Ga2AlAsSb2 [Imm2] | r²SCAN | formation energy from the elements: -0.3 eV/atom
Li2Ag intermetallic [R3m], (11-20) face, 4.4 Å thin film | GGA-PBE | mean nearest-neighbour distance: 2.655 Å | film thickness measured between the outermost atomic centers: 3.815 Å | closest atom–atom distance: 2.599 Å
Ba4TiFeTa2O12 [I4/mmm] | SevenNet-0 (machine-learned potential) | volume per atom: 14 Å^3/atom
MoW5 intermetallic [Cmmm] | DFT-LDA | density of states N(E) averaged over approximately EF ± 0.2 eV: 0.503 states/eV per atom
ZrSeTe [P3m1], sheet, 1 layer | DFT-LDA | WF: 5.2 eV
PbSnSe2Te [R3m], 2D sheet, thickness 1 layer | GGA-PBE (remark: doubtful) | WF: 5.9 eV
zirconium tungsten carbide ZrWC2 [P-6m2], (11-20) face, 9.1 Å thin film | GGA-PBEsol | mean nearest-neighbour distance: 2.125 Å | film thickness measured between the outermost atomic centers: 7.918 Å | closest atom–atom distance: 1.982 Å
CdHg6Se2Te5 [R3m] | PBE+D3(BJ) (remark: doubtful: it includes the strain energy of another functional's geometry) | formation energy from the elements: -0.1 eV/atom